First-principles data

BaAsSe<sub>2</sub> (C2, no. 5), hole-type charge carriers
functional: HSE06 with spin–orbit coupling
Seebeck coefficient at 900 K (doping 1e+18 per cm³): 759 μV/K
Seebeck coefficient at 900 K (doping 1e+19 per cm³): 561 μV/K
Seebeck coefficient at 900 K (doping 1e+20 per cm³): 363 μV/K
Seebeck coefficient at 900 K (doping 1e+21 per cm³): 168 μV/K

Bi4GeS7 (Cm), holes
functional: HSE06 with spin–orbit coupling
Seebeck coefficient at 900 K (doping 1e+18 per cm³): -150 μV/K
Seebeck coefficient at 900 K (doping 1e+19 per cm³): 255 μV/K
Seebeck coefficient at 900 K (doping 1e+20 per cm³): 305 μV/K
Seebeck coefficient at 900 K (doping 1e+21 per cm³): 116 μV/K